Task: estimate the PBEsol result for In2Ga3Al3As8 (space group P3m1).
Answer: enthalpy of formation -0.30 eV/atom

Task: estimate the r²SCAN result for CsRb2MnO4 (space group I-42m, #121).
Answer: enthalpy of formation -1.83 eV/atom

Q: What does optB88-vdW give for Mg4Pd3Zn (space group R-3m, #166)?
A: The enthalpy of formation is -0.64 eV/atom.

Task: estimate the PET-OMat-S (machine-learned potential) result for Hf4InC2As (space group P-6m2, #187).
Answer: enthalpy of formation -0.87 eV/atom

Q: What does PBEsol give for Hf15Co (space group Cmmm, #65)?
A: The enthalpy of formation is 0.09 eV/atom.

Q: What does OFR2 give for Nb4CrMoB4 (space group P4/m, #83)?
A: The enthalpy of formation is -0.68 eV/atom.

Q: What does r²SCAN give for NiPbH6 (space group R-3m, #166)?
A: The enthalpy of formation is 0.20 eV/atom.

Task: estimate the MACE-MPA-0 (machine-learned potential) result for TiSiO4 (titanium orthosilicate) (space group Cmmm, #65).
Answer: enthalpy of formation -2.94 eV/atom

Q: What does PBEsol give for LaScRu2O6 (space group R3)?
A: The enthalpy of formation is -2.08 eV/atom.

Q: What does MACE-MPA-0 (machine-learned potential) give for Au3Cu (space group P6_3/mmc, #194)?
A: The enthalpy of formation is -0.01 eV/atom.
Experimentally, Au3Cu (phase not stated) has a formation enthalpy of -16.1 kJ/mol (298 K).

Task: estimate the PET-MAD-S 1.6 (machine-learned potential) result for CsRbZn2Bi2 (space group P4mm).
Answer: enthalpy of formation -0.36 eV/atom

Q: What does r²SCAN give for Fe4Pt3Pd (space group Pmmm, #47)?
A: The enthalpy of formation is -0.29 eV/atom.

Q: What does r²SCAN give for HgCd5Se3Te3 (space group Pm, #6)?
A: The enthalpy of formation is -0.56 eV/atom.

Task: estimate the BLYP result for VRe2 (space group Fd-3m) (remark: doubtful).
Answer: enthalpy of formation 0.12 eV/atom

Task: estimate the PET-MAD-S 1.6 (machine-learned potential) result for U2Nb (space group P6/mmm).
Answer: enthalpy of formation -0.04 eV/atom

Q: What does r²SCAN+D3(BJ) give for TaTe2 (tantalum(IV) telluride) (space group Pa-3, #205)?
A: The enthalpy of formation is 0.01 eV/atom.

Q: What does LDA give for NiPt2Cu3 (space group Pmmm, #47)?
A: The enthalpy of formation is -0.08 eV/atom.

Task: estimate the r²SCAN result for Fe5Sn (space group P4/mmm, #123).
Answer: enthalpy of formation 0.12 eV/atom

Task: estimate the SevenNet-l3i5 (machine-learned potential) result for Mn2IrCo2PtAl2 (space group Imma, #74).
Answer: enthalpy of formation -0.46 eV/atom

Task: estimate the PBEsol result for Ca3Cu2Hg2P4 (space group P-3m1, #164).
Answer: enthalpy of formation -0.65 eV/atom

Q: What does mBEEF give for SnGeSeTe (space group R3m)?
A: The enthalpy of formation is -0.16 eV/atom.

Task: estimate the LDA result for NpNi2Si2 (space group I4/mmm) (remark: doubtful: it includes the strain energy of another functional's geometry).
Answer: enthalpy of formation -0.45 eV/atom

Q: What does TM give for Ti5S4Se6 (space group Cm, #8) (50% unlike-species pairs, Cm ordering) (remark: doubtful: it includes the strain energy of another functional's geometry)?
A: The enthalpy of formation is -1.27 eV/atom.

Q: What does r²SCAN give for CoCu5Ni2 (space group I4/mmm, #139)?
A: The enthalpy of formation is 0.10 eV/atom.